r²SCAN gives MgSn2HgTe4 [No. 10] a volume of 30 A^3/atom.